Simulation summary

According to r2SCAN + T-matrix, zinc replacing carbon in 3C-CSi (relaxed off-site Zn, interstitial–vacancy-like configuration, defect charge +4) (remark: not checked against measurements; the defect's scattering is probably a little low; a charged defect's resonance can depend on the cell's size) has a lowest resonant phonon-scattering frequency (sharp or broad, from the scattering phase shifts) of 3.4 THz.

According to PBEsol (partly with r2SCAN force constants) + T-matrix, rhenium replacing magnesium in MgO [Fm-3m] (q = +2, 3 unpaired spins) (remark: not checked against measurements; the defect's scattering is probably a little low; a charged defect's resonance can depend on the cell's size; leaves out scattering by the defect's spin or reorientation) has a lowest resonant phonon-scattering frequency (sharp or broad, from the scattering phase shifts) of 4.1 THz.